According to DFT (r2SCAN), BaMn2C2 (I4/mmm) has a N(E_F) of 0.22 per eV per atom.
At the DFT (r2SCAN) level, Fe2 Si2 U1 (I4/mmm, No. 139) shows a N(E_F) of 0.48 per eV per atom.